HSE06@PBE predicts that a nanosheet of In2GaSe2S (uniaxial strain of +0.75% parallel to the shortest primitive vector) has an ionisation energy of 6.49 eV.
WC predicts that a nanosheet of ScSbSe2Te (ε_biax = +2% in plane) (remark: doubtful) has an ionisation energy of 6.07 eV.